At the PBE level, the H–Si(μ-S)Si–SH surface dimer (strain ε = +1%) shows an energy cost of strain and steric crowding of 0.25 eV per dimer and an ionisation potential of 5.07 eV.
At the PBE level, the H₃C–Si(μ-CH₂)Si–H surface dimer (strain ε = −1%) shows an energy cost of strain and steric crowding of 0.54 eV per dimer and an ionisation potential of 3.72 eV.
At the PBE level, HO–Si(O)(O)–Si–H dimers at +0.5% strain shows an energy cost of strain and steric crowding of 0.48 eV per dimer and an ionisation potential of 4.67 eV.
According to PBE, the H₃C–Si–Si–NH₂ dimer with one O atom inserted into the dimer bond has an energy cost of strain and steric crowding of 0.32 eV per dimer and an ionisation potential of 3.63 eV.
According to PBE, the NC–Si(μ-CH₂)Si–NH₂ dimer structure strained by −2% has an energy cost of strain and steric crowding of 0.70 eV per dimer and an ionisation potential of 5.65 eV.
According to PBE, the H₂P–Si(O)–Si–H surface dimer at +0.5% strain has an energy cost of strain and steric crowding of 0.99 eV per dimer and an ionisation potential of 4.75 eV.
At the PBE level, a surface of Br–Si–NH–Si(O)–OCH₃ dimers strained by +0.5% shows an energy cost of strain and steric crowding of 0.81 eV per dimer and an ionisation potential of 4.20 eV.
At the PBE level, the HSi–Si(NH₂) dimer structure (ε = +1%) shows an energy cost of strain and steric crowding of 0.06 eV per dimer and an ionisation potential of 4.03 eV.
At the PBE level, H3C–Si(O)(O)–CH2–Si–OH dimers at +0.5% strain shows an energy cost of strain and steric crowding of 0.94 eV per dimer and an ionisation potential of 3.73 eV.
At the PBE level, the H₃CO–Si–Si(NH)–OH dimer structure (applied strain: +1.5%) shows an energy cost of strain and steric crowding of 0.84 eV per dimer and an ionisation potential of 4.15 eV.
According to PBE, H2N–Si(O)–CH2–Si–OH dimers at +0.5% strain has an energy cost of strain and steric crowding of 0.70 eV per dimer and an ionisation potential of 3.98 eV.
According to PBE, H2N–Si(NH)–Si–H dimers has an energy cost of strain and steric crowding of 1.03 eV per dimer and an ionisation potential of 3.29 eV.
According to PBE, the H₃CO–Si–Si(O)(O)–OH surface dimer has an energy cost of strain and steric crowding of 0.61 eV per dimer and an ionisation potential of 4.09 eV.
According to PBE, HO–Si–CH2–Si–Cl dimers has an energy cost of strain and steric crowding of 0.50 eV per dimer and an ionisation potential of 4.90 eV.
According to PBE, the +1% strained surface with F–Si(O)–Si–SH dimers has an energy cost of strain and steric crowding of 0.80 eV per dimer and an ionisation potential of 5.53 eV.
At the PBE level, the Si–O–Si(O)(O) dimer terminated by H₂N (left) and H (right) and strained by +1% shows an energy cost of strain and steric crowding of 0.28 eV per dimer and an ionisation potential of 4.34 eV.
According to PBE, the NC-Si-NH-Si(O)-F dimer configuration (ε = +1%) has an energy cost of strain and steric crowding of 0.76 eV per dimer and an ionisation potential of 6.70 eV.
According to PBE, the +1% strained surface with F–Si(O)(O)–Si–CH₃ dimers has an energy cost of strain and steric crowding of 0.69 eV per dimer.
According to PBE, H3CO–Si(O)–Si–NH2 dimers has an energy cost of strain and steric crowding of 0.92 eV per dimer and an ionisation potential of 3.75 eV.
At the PBE level, the HO–Si–O–Si(O)–CH₃ surface dimer under +1.5% strain shows an energy cost of strain and steric crowding of 0.38 eV per dimer and an ionisation potential of 4.74 eV.
According to PBE, H-Si-Si(O)(O)-OH dimer configuration has an energy cost of strain and steric crowding of 0.50 eV per dimer and an ionisation potential of 4.64 eV.
At the PBE level, the H₂P–Si(μ-NH)Si–OCH₃ dimer structure strained by +1.5% shows an energy cost of strain and steric crowding of 0.40 eV per dimer and an ionisation potential of 4.11 eV.
According to PBE, the H–Si–Si–OCH₃ dimer with O inserted into the dimer bond has an energy cost of strain and steric crowding of 0.01 eV per dimer and an ionisation potential of 4.10 eV.
According to PBE, a surface with H–Si(NH)–Si–F dimers under +0.5% strain has an energy cost of strain and steric crowding of 1.24 eV per dimer and an ionisation potential of 5.04 eV.